Simulation summary

crystal; space group; case; functional; D(E) averaged from about 0.4 eV below to about 0.4 eV above EF [states/eV per atom]
Ba8RhAu4; R-3m; neutral Au vacancy (site 1 of 2), 26-atom cell; rev-vdW-DF2; 0.690